La3P2Se [P-3m1]
functional: r²SCAN+rVV10
nearest neighbours (La–P): 2.94 Å
nearest neighbours (La–Se): 3.12 Å

AuInSb2 [P2/m]
functional: r²SCAN+rVV10
nearest neighbours (Au–Sb): 2.76 Å
nearest neighbours (Au–In): 3.03 Å

Pr2Co2SiC [Immm]
functional: r²SCAN
nearest neighbours (Co–C): 1.78 Å
nearest neighbours (Co–Si): 2.32 Å
nearest neighbours (Pr–C): 2.62 Å

Li2RuO4 [P4122]
functional: r²SCAN
nearest neighbours (Ru–O): 1.80 Å
nearest neighbours (Li–O): 1.95 Å

InIr2O6 [P21/m]
functional: r²SCAN
nearest neighbours (Ir–O): 1.95 Å
nearest neighbours (In–O): 2.15 Å

C30H30Gd2N2O16 [P-1]
functional: r²SCAN+rVV10
nearest neighbours (H–O): 0.98 Å
nearest neighbours (H–C): 1.08 Å
nearest neighbours (C–O): 1.25 Å
nearest neighbours (N–C): 1.32 Å
nearest neighbours (C–C): 1.38 Å
nearest neighbours (Gd–O): 2.36 Å

Pd2AuBi [Fm-3m]
functional: r²SCAN
nearest neighbours (Pd–Au): 2.87 Å
nearest neighbours (Pd–Bi): 2.87 Å

Hf3Pd4Bi4 [I-42m]
functional: r²SCAN
nearest neighbours (Hf–Pd): 2.69 Å
nearest neighbours (Pd–Bi): 2.76 Å

La3Rh2Ir [C2/m]
functional: r²SCAN
nearest neighbours (Rh–Rh): 2.92 Å
nearest neighbours (La–Ir): 2.94 Å
nearest neighbours (La–Rh): 2.94 Å

C5H14Cl2N2O3Pt [P-1]
functional: r²SCAN+rVV10
nearest neighbours (H–O): 0.98 Å
nearest neighbours (N–H): 1.03 Å
nearest neighbours (H–C): 1.09 Å
nearest neighbours (N–C): 1.29 Å
nearest neighbours (C–C): 1.48 Å
nearest neighbours (N–Pt): 1.99 Å

Sc4AuZnGa2 [R-3m]
functional: r²SCAN
nearest neighbours (Sc–Ga): 2.86 Å
nearest neighbours (Sc–Au): 2.90 Å
nearest neighbours (Sc–Zn): 2.91 Å

CaMgAu4 [P6/mmm]
functional: r²SCAN
nearest neighbours (Au–Au): 2.68 Å
nearest neighbours (Mg–Au): 3.07 Å
nearest neighbours (Ca–Au): 3.25 Å

CaTiAs [P4/nmm]
functional: r²SCAN
nearest neighbours (Ti–As): 2.74 Å
nearest neighbours (Ca–As): 2.97 Å

Sn3Sb2Se [P21/c]
functional: r²SCAN+rVV10
nearest neighbours (Sn–Se): 2.81 Å
nearest neighbours (Sn–Sb): 2.99 Å

Sc4GaSnO [Cmcm]
functional: r²SCAN
nearest neighbours (Sc–O): 2.12 Å
nearest neighbours (Sc–Ga): 2.88 Å
nearest neighbours (Sc–Sn): 2.94 Å

Tl3NdTm2Se6 [C2/m]
functional: r²SCAN+rVV10
nearest neighbours (Tm–Se): 2.83 Å
nearest neighbours (Nd–Se): 2.94 Å
nearest neighbours (Tl–Se): 3.24 Å

ZrSnSe3S [Pmn21]
functional: r²SCAN+rVV10
nearest neighbours (Zr–S): 2.50 Å
nearest neighbours (Sn–Se): 2.65 Å

NaZn3F7 [C2/c]
functional: r²SCAN
nearest neighbours (Zn–F): 1.88 Å
nearest neighbours (Na–F): 2.38 Å

SrMgSn [P4/nmm]
functional: r²SCAN
nearest neighbours (Mg–Sn): 2.99 Å
nearest neighbours (Sr–Sn): 3.48 Å

CrCl3·6H2O [C2/c]
functional: r²SCAN+U+rVV10
nearest neighbours (O–H): 0.97 Å
nearest neighbours (Cr–O): 2.00 Å
nearest neighbours (H–Cl): 2.12 Å
nearest neighbours (Cr–Cl): 2.30 Å

ZnFeGe2O6 [P21/c]
functional: r²SCAN+U
nearest neighbours (Ge–O): 1.72 Å
nearest neighbours (Zn–O): 1.95 Å
nearest neighbours (Fe–O): 2.06 Å

YScCoRu [F-43m]
functional: r²SCAN
nearest neighbours (Sc–Co): 2.85 Å
nearest neighbours (Y–Co): 2.85 Å
nearest neighbours (Y–Ru): 2.85 Å

SrPt2SnSi [P4/nmm]
functional: r²SCAN
nearest neighbours (Pt–Si): 2.37 Å
nearest neighbours (Pt–Sn): 2.77 Å
nearest neighbours (Sr–Pt): 3.31 Å

CsPbGaSe3 [Cmcm]
functional: r²SCAN+rVV10
nearest neighbours (Ga–Se): 2.37 Å
nearest neighbours (Pb–Se): 3.02 Å
nearest neighbours (Cs–Se): 3.64 Å

Sc8As3NS3 [R-3m]
functional: r²SCAN
nearest neighbours (Sc–N): 2.31 Å
nearest neighbours (Sc–S): 2.62 Å
nearest neighbours (Sc–As): 2.63 Å

Ta4Rh5Sb5 [I-4]
functional: r²SCAN
nearest neighbours (Ta–Rh): 2.57 Å
nearest neighbours (Rh–Sb): 2.60 Å

ZnSe [P42/mnm]
functional: r²SCAN
nearest neighbours (Zn–Se): 2.43 Å

HfMnGe [P-62m]
functional: r²SCAN
nearest neighbours (Mn–Ge): 2.52 Å
nearest neighbours (Hf–Ge): 2.78 Å

LaFe2Ga2B [P4/mmm]
functional: r²SCAN
nearest neighbours (Fe–B): 2.04 Å
nearest neighbours (Fe–Ga): 2.52 Å
nearest neighbours (La–B): 2.85 Å

EuNiSi2 [Cmcm]
functional: r²SCAN
nearest neighbours (Ni–Si): 2.30 Å
nearest neighbours (Eu–Si): 3.08 Å

Lu3B5O12 [Pmna]
functional: r²SCAN
nearest neighbours (B–O): 1.40 Å
nearest neighbours (Lu–O): 2.16 Å

Rb5Cr2S6 [C2/c]
functional: r²SCAN+rVV10
nearest neighbours (Cr–S): 2.18 Å
nearest neighbours (Rb–S): 3.18 Å